Computed values

Q: What does r2SCAN+rVV10 give for one Al adatom on strained Mo(110) (εxx = εyy = +3%) (remark: this method missed its lab check on metal adatoms)?
A: The adsorption energy from the free atom (negative if bound) is -4.324 eV.

Task: estimate the r2SCAN+rVV10 result for atomic P on a single SnS2 sheet (1T polytype, isolated adatom) (remark: not checked against measurements; may depend on the cell and k-mesh).
Answer: adsorption energy from the free atom (negative if bound) -1.254 eV

Task: estimate the r2SCAN+rVV10 result for a single W adatom on Cu(111) with Zr in a quarter of its top layer (remark: this method missed its lab check on metal adatoms; the adatom is metastable, as it's lower once it enters or rearranges the surface; the added element's arrangement is assumed).
Answer: adsorption energy from the free atom (negative if bound) -4.342 eV

Q: What does r2SCAN+rVV10 give for a single P adatom on bare WC(0001), ending in W (remark: not checked against measurements)?
A: The adsorption energy from the free atom (negative if bound) is -5.789 eV.

Task: estimate the r2SCAN+rVV10 result for a single Al adatom on Ag(111) under 3% of biaxial compression (remark: this method missed its lab check on metal adatoms).
Answer: adsorption energy from the free atom (negative if bound) -2.569 eV

Task: estimate the r2SCAN+rVV10 result for an isolated W adatom on a pseudomorphic Ir monolayer on Rh(111) (remark: this method missed its lab check on metal adatoms; the program warned about an electronic state; the slab's magnetism may be an artefact; the added element's arrangement is assumed).
Answer: adsorption energy from the free atom (negative if bound) -6.751 eV

Q: What does r2SCAN+rVV10 give for a single Si adatom on monolayer WS2 (remark: not checked against measurements)?
A: The adsorption energy from the free atom (negative if bound) is -1.315 eV.

Task: estimate the GGA-PBEsol result for a single adatom of W on Ru(0001) with one quarter of its top-layer sites taken by Cr (remark: the same calculation in r2SCAN+rVV10 missed its lab check on metal adatoms; the added element's arrangement is assumed).
Answer: adsorption energy from the free atom (negative if bound) -7.737 eV

Task: estimate the RPBE result for a single adatom of W on Al(111) with one quarter of its top-layer sites taken by In (remark: the same calculation in r2SCAN+rVV10 missed its lab check on metal adatoms; the adatom is metastable, as it's lower once it enters or rearranges the surface; functionals disagree on its spin; the added element's arrangement is assumed).
Answer: adsorption energy from the free atom (negative if bound) -4.508 eV

Task: estimate the RPBE result for a single Ge atom adsorbed on clean NiAl(110) (remark: not checked against measurements).
Answer: adsorption energy from the free atom (negative if bound) -3.446 eV